## In3GaN3Sb in Amm2
MACE-MPA-0 (machine-learned potential) results
remark: without LO-TO splitting
highest optical phonon frequency at Γ: 483 cm⁻¹

## PdNi2BiIn6 in Pm
SevenNet-0 (machine-learned potential) results
remark: without LO-TO splitting
highest optical phonon frequency at Γ: 196 cm⁻¹

## Cu4LiAl in C2/m
PBEsol results
remark: without LO-TO splitting
highest optical phonon frequency at Γ: 509 cm⁻¹

## rhombohedral SnPd3Te6 in R3m
MACE-MPA-0 (machine-learned potential) results
remark: without LO-TO splitting
highest optical phonon frequency at Γ: 153 cm⁻¹

## orthorhombic MnNi5 in Cmmm
SevenNet-l3i5 (machine-learned potential) results
remark: without LO-TO splitting
highest optical phonon frequency at Γ: 278 cm⁻¹

## triclinic CaAg2PbSSe3 in P1
MACE-MPA-0 (machine-learned potential) results
remark: without LO-TO splitting
highest optical phonon frequency at Γ: 263 cm⁻¹

## rhombohedral ordered In0.625Al0.375P0.5Sb0.5 in R3m
PET-OMAD-S (machine-learned potential) results
remark: without LO-TO splitting
highest optical phonon frequency at Γ: 426 cm⁻¹

## CoPd5Ni6 in Pmm2
EAM (force field) results
remark: without LO-TO splitting
highest optical phonon frequency at Γ: 278 cm⁻¹